Computed values

r2SCAN predicts that LaNiSi$_2$ (space group Cmcm, #63) has a volume of 18.0 Å³ per atom.
HSE06 predicts that ZnMnAl$_4$S$_8$ (space group P-4, #81) has a calculated least direct gap of 3.97 eV.